ZrNiSi (I4/mmm), (001) surface plane, 6.5 Å thick | DFT-r2SCAN | density of states within about 0.2 eV of the Fermi level 1.352 states/eV per atom
Ti3GeO8 (P2), neutral point defect V(Ti) (site 1 of 3), supercell of 24 atoms | DFT-r2SCAN (remark: doubtful) | calculated widest gap near the Fermi level 1.735 eV